First-principles data

With r²SCAN with a full core hole, we obtain for an O atom (neighbours Ga at 1.85 Å (which has 4 O), Zn at 1.89 Å (3 O), Zn at 1.98 Å (4 O); 3.93 Å from the defect) at an O vacancy (charge +2; the missing O was bonded to 2 Ga and 1 Zn; nearest metals Zn at 1.8 Å, Ga at 2.2 Å, Ga at 2.3 Å, Zn at 2.9 Å and Zn at 3.4 Å) in non-crystalline InGaZnO4 (1 eV broadening, energy scale calibrated to ZnO's measured peak) (remark: such values missed their lab check; a learned potential made the glass) a rising-edge energy at 0.25 Mb in the O K-edge absorption spectrum of 532.01 eV, an absorption-weighted mean photon energy ⟨E⟩ at the O K edge from 528 to 548 eV of 538.45 eV, a 1st peak energy in O K-XANES (of 3 peaks) of 533.1 eV, an O K-edge NEXAFS peak energy (2nd peak out of 3) of 535.6 eV and an energy of the 3rd of 3 peaks in the O K-edge XAS spectrum of 541.2 eV.